| Compound | System | Theory | Remark | Result |
|---|---|---|---|---|
| a-InGaZnO₄ (low density, 5.24 g/cc) | O atom (of a hydroxyl; neighbours Ga at 1.96 Å (which has 4 O), Zn at 2.04 Å (5 O), In at 2.52 Å (6 O); H at 0.984 Å; 0.98 Å from the defect) at interstitial H (charge +1; as a hydroxyl; nearest metals Ga at 2.4 Å, Zn at 2.5 Å, In at 2.9 Å, Zn at 2.9 Å and Zn at 3.0 Å), spectral broadening 1 eV, measured ZnO peak used as the energy calibration standard | LAK with a full core hole on r2SCAN geometries | such values missed their lab check; a learned potential made the glass; includes a lasting rearrangement of the glass | onset energy of the oxygen K-edge NEXAFS spectrum at the 0.25 Mb level 534.01 eV; O K-edge absorption centroid position in the 528–548 eV window 539.32 eV; O K-edge XAS peak position (only peak) 537.0 eV |
| amorphous InZnO_x (In/Zn = 1/2) | O atom (neighbours Zn at 1.97 Å (which has 4 O), In at 2.09 Å (5 O), In at 2.17 Å (6 O), In at 2.28 Å (5 O)), pristine structure from quench run 6, 1 eV line broadening, absolute energy scale set by the measured peak of ZnO | LAK with a full core hole on r2SCAN geometries | such values missed their lab check; a learned potential made the glass | onset energy of the oxygen K-edge NEXAFS spectrum at the 0.25 Mb level 531.57 eV; O K-edge absorption centroid position in the 528–548 eV window 538.50 eV; O K-edge XANES peak energy (peak 1 of 2) 533.0 eV; hν at the 2nd of 2 O K-edge absorption maxima 537.7 eV |
| amorphous GaZnO_x (Ga/Zn = 2/1) | O atom (neighbours Ga at 1.86 Å (which has 4 O), Ga at 1.88 Å (4 O), Zn at 1.95 Å (4 O); 2.94 Å from the defect) at an O vacancy (charge +2; the missing O was bonded to 2 Ga and 1 Zn; nearest metals Ga at 2.3 Å, Ga at 2.5 Å, Ga at 2.6 Å, Zn at 3.1 Å and Ga at 3.4 Å), spectral broadening 1 eV, measured ZnO peak used as the energy calibration standard | r2SCAN with a full core hole | such values missed their lab check; a learned potential made the glass | onset energy of the oxygen K-edge NEXAFS spectrum at the 0.25 Mb level 532.41 eV; O K-edge absorption centroid position in the 528–548 eV window 538.81 eV; O K-edge XANES peak energy (peak 1 of 3) 534.0 eV; hν at the 2nd of 3 O K-edge absorption maxima 537.4 eV; oxygen K-edge NEXAFS peak position (3rd peak out of 3) 539.6 eV |
| non-crystalline In–Ga–Zn oxide with [In]:[Ga]:[Zn] = 2:2:1 | mean spectrum of 64 random O atoms, 1 eV-broadened spectrum of the pristine material, energy-calibrated to the exp. ZnO peak | LAK with a full core hole on r2SCAN geometries | such values missed their lab check; a learned potential made the glass | onset energy of the oxygen K-edge NEXAFS spectrum at the 0.25 Mb level 531.87 eV; O K-edge absorption centroid position in the 528–548 eV window 538.46 eV; O K-edge XAS peak position (only peak) 534.0 eV |
| amorphous InGaO_x (In/Ga = 2/1) | random O atom, no defects | r2SCAN with a full core hole | such values missed their lab check; a learned potential made the glass | mean O K-edge absorption onset over the 7 sites bonded to 3 In (cross-section threshold 0.25 Mb, 1 eV broadening, calibrated to the measured ZnO peak) 531.18 eV; ⟨E_onset⟩ of O K-edge XAS over the 18 sites bound to 3 In and 1 Ga (σ = 0.25 Mb, 1 eV smearing, energy scale set by the measured ZnO peak) 531.97 eV; mean O K-edge absorption onset over the 12 sites bonded to 4 In (cross-section threshold 0.25 Mb, 1 eV broadening, calibrated to the measured ZnO peak) 531.65 eV; ⟨E_onset⟩ of O K-edge XAS over the 6 sites bound to 1 In and 2 Ga (σ = 0.25 Mb, 1 eV smearing, energy scale set by the measured ZnO peak) 532.44 eV; O K-edge XAS centroid (528–548 eV, 1 eV broadening, calibrated to the measured ZnO peak, averaged over 64 sites) 538.42 eV; lowest O K-edge XAS centroid among 64 sites (528–548 eV window, 1 eV broadening, aligned to the experimental peak of ZnO) 537.83 eV |
| amorphous InGaO_x (In/Ga = 1/1) | O atom (neighbours In at 2.03 Å (which has 5 O), In at 2.09 Å (6 O), In at 2.12 Å (5 O)), pristine structure from quench run 5, 1 eV line broadening, absolute energy scale set by the measured peak of ZnO | r2SCAN with half a core hole | such values missed their lab check; a learned potential made the glass | onset energy of the oxygen K-edge NEXAFS spectrum at the 0.25 Mb level 531.37 eV; O K-edge absorption centroid position in the 528–548 eV window 538.67 eV; O K-edge XANES peak energy (peak 1 of 4) 532.9 eV; hν at the 2nd of 4 O K-edge absorption maxima 538.2 eV; oxygen K-edge NEXAFS peak position (3rd peak out of 4) 540.7 eV; energy of the 4th of 4 peaks in the oxygen K-edge X-ray absorption spectrum 546.3 eV |
| non-crystalline In–Ga–Zn oxide with [In]:[Ga]:[Zn] = 1:3:2 | O atom (neighbours Ga at 1.84 Å (which has 4 O), Zn at 1.90 Å (4 O), Zn at 1.91 Å (4 O); 3.25 Å from the defect) at an O vacancy (charge 0; the missing O was bonded to 2 In and 1 Ga; nearest metals In at 1.3 Å, In at 1.8 Å, Ga at 2.9 Å, Zn at 3.3 Å and Zn at 3.5 Å), spectral broadening 1 eV, measured ZnO peak used as the energy calibration standard | r2SCAN with a full core hole | such values missed their lab check; a learned potential made the glass | onset energy of the oxygen K-edge NEXAFS spectrum at the 0.25 Mb level 532.67 eV; O K-edge absorption centroid position in the 528–548 eV window 538.82 eV; O K-edge XANES peak energy (peak 1 of 3) 535.1 eV; hν at the 2nd of 3 O K-edge absorption maxima 537.9 eV; oxygen K-edge NEXAFS peak position (3rd peak out of 3) 543.6 eV |
| amorphous InGaO_x (In/Ga = 1/5) | O atom (neighbours Ga at 1.86 Å (which has 4 O), Ga at 1.99 Å (4 O), In at 2.09 Å (6 O)), pristine structure from quench run 3, 1 eV line broadening, absolute energy scale set by the measured peak of ZnO | LAK with a full core hole on r2SCAN geometries | such values missed their lab check; a learned potential made the glass | onset energy of the oxygen K-edge NEXAFS spectrum at the 0.25 Mb level 531.96 eV; O K-edge absorption centroid position in the 528–548 eV window 538.47 eV; O K-edge XANES peak energy (peak 1 of 3) 533.8 eV; hν at the 2nd of 3 O K-edge absorption maxima 538.9 eV; oxygen K-edge NEXAFS peak position (3rd peak out of 3) 541.3 eV |
| amorphous GaZnO_x (Ga/Zn = 1/5) | O atom (neighbours Ga at 1.83 Å (which has 4 O), Zn at 1.91 Å (4 O), Zn at 1.94 Å (4 O)), pristine structure from quench run 5, 1 eV line broadening, absolute energy scale set by the measured peak of ZnO | LAK with a full core hole on r2SCAN geometries | such values missed their lab check; a learned potential made the glass | onset energy of the oxygen K-edge NEXAFS spectrum at the 0.25 Mb level 531.84 eV; O K-edge absorption centroid position in the 528–548 eV window 538.69 eV; O K-edge XANES peak energy (peak 1 of 3) 533.6 eV; hν at the 2nd of 3 O K-edge absorption maxima 537.3 eV; oxygen K-edge NEXAFS peak position (3rd peak out of 3) 543.0 eV |
| amorphous Ga₂O₃ (a-Ga₂O₃) | O atom (neighbours Ga at 1.91 Å (which has 4 O), Ga at 1.93 Å (5 O), Ga at 2.24 Å (5 O), Ga at 2.27 Å (5 O); 1.55 Å from the defect) at an O vacancy (charge +2; the missing O was bonded to 3 Ga; nearest metals Ga at 1.7 Å, Ga at 2.0 Å, Ga at 2.8 Å, Ga at 3.3 Å and Ga at 3.3 Å), spectral broadening 1 eV, measured ZnO peak used as the energy calibration standard | r2SCAN with half a core hole | such values missed their lab check; a learned potential made the glass; includes a lasting rearrangement of the glass | onset energy of the oxygen K-edge NEXAFS spectrum at the 0.25 Mb level 532.33 eV; O K-edge absorption centroid position in the 528–548 eV window 538.90 eV; O K-edge XANES peak energy (peak 1 of 2) 533.6 eV; hν at the 2nd of 2 O K-edge absorption maxima 540.3 eV |
| amorphous InZnO_x (In/Zn = 2/1) | O atom (neighbours In at 2.12 Å (which has 5 O), In at 2.16 Å (6 O), In at 2.18 Å (5 O), In at 2.24 Å (5 O)), pristine structure from quench run 2, 1 eV line broadening, absolute energy scale set by the measured peak of ZnO | LAK with a full core hole on r2SCAN geometries | such values missed their lab check; a learned potential made the glass | onset energy of the oxygen K-edge NEXAFS spectrum at the 0.25 Mb level 531.74 eV; O K-edge absorption centroid position in the 528–548 eV window 538.35 eV; O K-edge XANES peak energy (peak 1 of 3) 533.4 eV; hν at the 2nd of 3 O K-edge absorption maxima 539.2 eV; oxygen K-edge NEXAFS peak position (3rd peak out of 3) 541.8 eV |
| amorphous InZnO_x (In/Zn = 5/1) | O atom (of a hydroxyl; neighbours In at 2.24 Å (which has 6 O), In at 2.27 Å (6 O), In at 2.33 Å (6 O); H at 1.007 Å; 1.01 Å from the defect) at interstitial H (charge +1; as a hydroxyl; nearest metals Zn at 2.2 Å, In at 2.5 Å, In at 2.5 Å, Zn at 2.7 Å and In at 2.8 Å), spectral broadening 1 eV, measured ZnO peak used as the energy calibration standard | r2SCAN with a full core hole | such values missed their lab check; a learned potential made the glass | onset energy of the oxygen K-edge NEXAFS spectrum at the 0.25 Mb level 533.13 eV; O K-edge absorption centroid position in the 528–548 eV window 538.96 eV; O K-edge XANES peak energy (peak 1 of 3) 535.0 eV; hν at the 2nd of 3 O K-edge absorption maxima 537.6 eV; oxygen K-edge NEXAFS peak position (3rd peak out of 3) 539.6 eV |